Crystal  Space group  Case  Method  Remark  Result
rhombohedral Al4C3  -  substitutional Ge impurity at the C site (5-fold site), 1 in 27  HSE  -  substitution energy 4.5 eV
Pb2MgGeS4  Pmm2  -  HSE  -  calculated band gap 0.7 eV
Co8Sn  I4/mmm  (100) surface, 11.3 Å film  GGA-PBEsol  -  work function 4.4 eV
Mg3Pd  -  (11-20)-oriented slab, about 12 Å thick  HISS  doubtful  density of states within about 0.2 eV of the Fermi level 0.454 states/eV per atom